Simulation summary

Bi2ScAlO6 (P4/mmm)
functional: MACE-MPA-0 (machine-learned potential)
single-crystal elastic constant C44: 84.12 GPa
Voigt-Reuss-Hill Poisson ratio ν_VRH: 0.272
longitudinal wave velocity of the polycrystalline aggregate: 5.912 km s⁻¹
isotropic aggregate VS: 3.309 km s⁻¹
Debye temperature derived from elastic moduli: 475.3 K